Computed values

Within r2SCAN ΔSCF on HSE06 geometries, an O atom (bonded to 2 Si at 1.55 to 1.70 Å with an angle of 173°; 3.2 Å from the defect's centre; 5.7 Å into the amorphous SiO2 from the interface) at interstitial H (charge -1; 5.1 Å into the amorphous SiO2 from the interface) in a stack of (001)Si/SiO2 structure at 1.5% equibiaxial compressive strain (remark: atoms' shifts narrowly missed their lab check; one small model of the interface) is found to have a XPS binding-energy shift of O 1s from the same atom's defect-free value of -2.35 eV.